WZ AlAs | rVV10 | m$_h$* (harmonic average over directions) 0.252 m0
ScY$_6$GaN$_8$ (P3m1, #156) | PBEsol | m$_h$* (harmonic average over directions) 0.306 m0 | optical transition energy (median) 5.050 eV